Calculated properties

We ran DFT-r2SCAN on the (211) surface of SmBi3O6 (Ia-3) and found that its surface energy is 0.52 J/m².

We ran DFT-r2SCAN on the (20-21) surface of CrAs (P63/mmc) and found that its surface energy is 1.48 J/m².